{"formula": "Zr3Mn2Au", "sg": "P4/mmm", "case": "neutral Mn-on-Zr antisite (13-fold site), 24-atom cell", "xc": "PBEsol+DMFT", "largest local d moment surviving at long times in the paramagnet [μ_B]": 3.583, "largest instantaneous d-shell magnetic moment [μ_B]": 3.723}